| Formula | Case | Functional | Remark | Hf–F separation at the saddle point for the bond that forms [Å] | O–Si separation at the saddle point for the bond that forms [Å] | d_TS(F–Si) of the bond cleaved in the reaction [Å] | Lower bound on the magnitude of the imaginary vibrational frequency at the transition state [cm⁻¹] |
|---|---|---|---|---|---|---|---|
| F/NH-terminated amorphous Si3N4 (4.3 F nm⁻², 4.3 NH nm⁻²) | reaction F* + Hf(OtBu)4 → OtBu* + HfF(OtBu)3 (Hf(OtBu)4 = tetrakis(tert-butoxo)hafnium), 1.16 nm² supercell | r2SCAN+rVV10 | crowded by its periodic images; one patch of a glass that a learned potential made; the slab has a lower form | 2.25 | 2.20 | 1.69 | 106 |